DFT results

rearranged form of amorphous InGaZnO4 with OH, after adsorbing 3.4 HF per nm², removal of one surface atom as H2O(g), 1.16 nm² cell / RPBE//r²SCAN+rVV10 (remark: not checked against measurements; a rebuilt layer, which a real surface needn't reach; an upper bound; one patch of a glass that a learned potential made) / removal energy (at the easiest site found, with any ligands taken from the surface): 0.68 eV